DFT results

SrCa₄Mg in Pmma / DFT (r2SCAN) / atomic volume 42.3 A^3/atom
NdHo₃S₆ in P2₁/m / DFT (r2SCAN) / m*_h (3° off [10−1]) 0.35 m0 / hole effective mass along the b axis 1.4 m0 / m*_h (4° off [101]) 2.0 m0